1. monoclinic In2Ga3P2Sb3(010) [Cm], 4.2 Å film: HISS+SOC calculated smallest valence-to-conduction band gap at the same k-point 2.366 eV
2. Po3Bi2 [R-3m], sheet, 3 layers: TASK calculated smallest valence-to-conduction band gap at the same k-point 0.584 eV
3. tetragonal AlBN2(100) [P-4m2], 4.2 Å film: DFT-HSE06 calculated smallest valence-to-conduction band gap at the same k-point 2.420 eV
4. triclinic InSb3S2Te4 [P1], 2D sheet, 1 layer: HSE06+D3(BJ) calculated smallest valence-to-conduction band gap at the same k-point 1.372 eV, directionally averaged hole effective mass (harmonic mean) 0.417 m_e